one Na atom on free-standing graphene with a single C vacancy, at 4% biaxial tension, where it lands, in a periodic sheet of 71 atoms by r2SCAN+rVV10 -> work function on the side with the atom 3.81 eV
Pt2Al3 in P-3m1, free-standing 1.03 nm diameter [10-10] nanowire, 38 atoms per repeat, as Al22Pt16 by r2SCAN meta-GGA (remark: this method missed its lab check on elements' work functions) -> workfunction ϕ 4.63 eV
rhenium in P6$_3$/mmc, isolated 1.91 nm thick (10$\bar{1}$0) slab, atomic layers: 16, termination: Re (both surfaces), as-cut outer layer spacing: 0.80 Å by r2SCAN meta-GGA (remark: this method missed its lab check on elements' work functions) -> workfunction ϕ 4.71 eV
iridium monosilicide in Pnma, isolated 0.83 nm thick (101) slab, 12-atomic-layer slab, Ir-terminated on both sides, unrelaxed spacing of 0.21 Å to the subsurface Si layer by r2SCAN meta-GGA (remark: this method missed its lab check on elements' work functions; magnetic here, unlike the bulk, perhaps spuriously) -> workfunction ϕ 4.59 eV